- AgCdCr4Se8 [F-43m]: r²SCAN average volume per atom 22.2 A^3/atom
- Ag2TeSe2S [Cc]: r2SCAN+rVV10 average volume per atom 23.7 A^3/atom
- Ag1 As2 Zr6 [P-62m, hexagonal]: r²SCAN average volume per atom 20.5 A^3/atom
- LaPtAuSn2 [P21/m]: r²SCAN average volume per atom 23.4 A^3/atom